Computed values

compound & system & theory & remark & log10 of the rate constant in s⁻¹ for reaction from the adsorbed state at 25 °C & log10 of the rate constant in s⁻¹ for reaction from the adsorbed state at 250 °C & log10 of the rate constant in s⁻¹ for reaction from the adsorbed state at 600 °C \\
\hline
Si(111):CH$_{3}$ (one CH$_{3}$ bound to each first-layer Si) & etch step (*Si)3Si(CH3) + HF(g) + HF(g) → (*Si)2SiF(CH3) + *SiH + HF(g) (HF breaking the Si-Si back bond, with a second HF as the proton's relay), computational cell spanning 1.15 nm² in the surface plane & transition-state theory on HSE06-D3(BJ)//r2SCAN+rVV10 & r2SCAN+rVV10 missed its lab check on barriers & -24.5 & -10.0 & -2.3 \\